DFT results

Crystal; Symmetry; Theory; Remark; Result
zinc-blende BN (110) grown on BaO2 (001), lattice match 2; -; r2SCAN+rVV10 with HSE06 band edges; -; "valence band step from BaO2 to BN -2.22 eV; conduction band step from BaO2 to BN -0.280 eV"
V2AlC (0001)/CuGaS2 (103), lattice match 2; -; r2SCAN+rVV10; -; "d_min (film–substrate) 2.29 angstrom; interface dipole Δ -0.657 eV"
BaO2H2 (10-1) grown on CaI2 (0001); -; r2SCAN+rVV10 with HSE06 band edges; -; "valence band step from CaI2 to BaO2H2 -0.959 eV; conduction band step from CaI2 to BaO2H2 1.24 eV"
FeSi3/Al2O3; -; r2SCAN with HSE06 band edges; "a learned potential made the glass; doubtful"; p-type Schottky barrier 3.96 eV
In2AsP (110)–Eu interface; -; r2SCAN with HSE06 band edges; "this method failed a lab check: a barrier's change between two contacts on one III–V crystal; this method failed a lab check: a barrier's change between two nitrides or other such compounds on Si or Ge"; "n-type Schottky barrier 0.0538 eV; p-type Schottky barrier 0.697 eV"
ScAlN2 (110) [wurtzite (10-10)] grown on CaS (100); -; r2SCAN+rVV10 with HSE06 band edges; -; "valence band step from CaS to ScAlN2 -0.223 eV; conduction band step from CaS to ScAlN2 0.591 eV"
Ba2TiO4 (10-1) grown on cubic CdSe (110); -; r2SCAN+rVV10 with HSE06 band edges; -; "valence band step from CdSe to Ba2TiO4 -2.12 eV; conduction band step from CdSe to Ba2TiO4 2.26 eV"
P63/mmc Ti(10-10) on Pm-3m RbCaF3(100); -; r2SCAN+rVV10; this method failed a lab check: work of separation; work of separation (WoS) 1.41 J/m2
Fd-3m C(110) on Ia-3 Lu2O3(110); -; r2SCAN+rVV10; -; d_min (film–substrate) 1.45 angstrom
InSb0.1875P0.8125/Ga0.125Al0.875Sb heterostructure grown on In0.125Al0.875Sb(001); -; HSE06 + spin-orbit coupling; -; "conduction band step from InSb0.1875P0.8125 to Ga0.125Al0.875Sb 1.03 eV; valence band step from Ga0.125Al0.875Sb to InSb0.1875P0.8125 -0.148 eV; calculated Eg(InP0.8125Sb0.1875) 0.492 eV; calculated Eg(Al0.875Ga0.125Sb) 1.38 eV"
GaPO4 (10-10) grown on SnO2 (101); -; r2SCAN+rVV10 with HSE06 band edges; -; "valence band step from SnO2 to GaPO4 -1.21 eV; conduction band step from SnO2 to GaPO4 2.65 eV"
V2AlC (0001)/Ba2SnO4 (001) Schottky contact; -; r2SCAN+rVV10 with HSE06 band edges; this method failed a lab check: a barrier's change between two metals on one substrate; "n-type Schottky barrier 0.481 eV; p-type Schottky barrier 3.94 eV"
R-3m YOF(0001) on Fm-3m LiI(111); -; r2SCAN+rVV10; -; "work of separation (WoS) 0.325 J/m2; d_min (film–substrate) 1.94 angstrom; interface dipole Δ -0.610 eV"
Fm-3m KI(100) on F-43m ZnSe(100), fit 2; -; r2SCAN+rVV10 with HSE06 band edges; -; "valence band step from ZnSe to KI -1.15 eV; conduction band step from ZnSe to KI 1.22 eV"
Fm-3m Au(111) on Pnma GdAlO3(110); -; r2SCAN+rVV10; this method failed a lab check: work of separation; work of separation (WoS) 0.681 J/m2
GaP (110)–Ga interface; -; r2SCAN with HSE06 band edges; "this method failed a lab check: a barrier's change between two contacts on one III–V crystal; this method failed a lab check: a barrier's change between two nitrides or other such compounds on Si or Ge"; "n-type Schottky barrier 1.44 eV; p-type Schottky barrier 0.797 eV"
ferroelectric orthorhombic HfO2 (110) grown on BaMgF4 (010); -; r2SCAN+rVV10 with HSE06 band edges; -; "valence band step from BaMgF4 to HfO2 3.53 eV; conduction band step from BaMgF4 to HfO2 0.108 eV"
Ga0.375Al0.625P/AlP0.6875As0.3125 heterostructure grown on GaAs0.1875P0.8125(001); -; HSE06 + spin-orbit coupling; -; "conduction band step from Ga0.375Al0.625P to AlP0.6875As0.3125 -0.168 eV; valence band step from AlP0.6875As0.3125 to Ga0.375Al0.625P -0.0173 eV; calculated Eg(Al0.625Ga0.375P) 2.20 eV; calculated Eg(AlAs0.3125P0.6875) 2.01 eV"
Au (100)/SnO2 (110); -; r2SCAN+rVV10; this method failed a lab check: work of separation; work of separation (WoS) 1.19 J/m2
Pd3Sn (110)/Cu3NbS4 (110) Schottky contact, lattice match 2; -; r2SCAN+rVV10 with HSE06 band edges; this method failed a lab check: a barrier's change between two metals on one substrate; "n-type Schottky barrier 0.824 eV; p-type Schottky barrier 1.75 eV"
Nb2Se3 (10-1)/Bi12GeO20 (110), lattice match 2; -; r2SCAN+rVV10; -; "d_min (film–substrate) 2.04 angstrom; interface dipole Δ 0.906 eV"
Al (110)/BaS3 (101) Schottky contact; -; r2SCAN+rVV10 with HSE06 band edges; this method failed a lab check: a barrier's change between two metals on one substrate; "n-type Schottky barrier 1.30 eV; p-type Schottky barrier 1.15 eV"
SrHBr (001) grown on WS2 (0001); -; r2SCAN+rVV10 with HSE06 band edges; -; "valence band step from WS2 to SrHBr -1.47 eV; conduction band step from WS2 to SrHBr 1.80 eV"
SrGeS3; P21/c, No. 14; r2SCAN+rVV10; -; compression modulus 35 GPa
Sb2Te3 on phosphorene; -; r2SCAN+rVV10 with HSE06 band edges; this method failed a lab check: barrier for holes; valence band step from Sb2Te3 to phosphorene -0.160 eV
film of Ir (001) on BaF2 (111); -; r2SCAN+rVV10 with HSE06 band edges; -; n-type Schottky barrier 4.26 eV
Hf3Co2Zn3; P-62m, No. 189; DFT-r2SCAN; -; net spin moment 0.00 Bohr magnetons per atom
Cmcm Ca3VN3(001) on F-43m GaAs(110); -; r2SCAN+rVV10; -; "work of separation (WoS) 1.31 J/m2; d_min (film–substrate) 2.02 angstrom; interface dipole Δ -1.68 eV"
Fm-3m CaTe(100) on F-43m YPtSb(110); -; r2SCAN+rVV10; -; "work of separation (WoS) 0.681 J/m2; d_min (film–substrate) 3.01 angstrom; interface dipole Δ -0.106 eV"
AlP (110) grown on PbI2 (0001) [4H polytype], lattice match 2; -; r2SCAN+rVV10 with HSE06 band edges; -; "valence band step from PbI2 to AlP 0.503 eV; conduction band step from PbI2 to AlP 0.569 eV"
Pd (111)/La2O2Se (0001); -; r2SCAN+rVV10; this method failed a lab check: work of separation; work of separation (WoS) 1.43 J/m2
β-Al0.75Ga1.25O3/β-Al1.25Ga0.75O3 on β-Al0.75Ga1.25O3(010); -; a dielectric-dependent hybrid + spin-orbit coupling; this method failed a lab check: barrier for holes; valence band step from β-Al1.25Ga0.75O3 to β-Al0.75Ga1.25O3 0.0783 eV